DFT results

At the r²SCAN+rVV10 level, polar orthorhombic Hf0.5Zr0.5O2 doped with 6.25% La (cation-site basis) with both compensating (1.56%) and uncompensated (3.12%) vacancies on the O sites (stress-free, one quasi-random Hf15Zr15La2O61 cell, uniform polarization reversal with oxygen crossing the cation planes, through Pbcm) shows a mean anion–cation relative displacement of 0.668 angstrom and an effective charge of an anion over its travel of -2.10 e.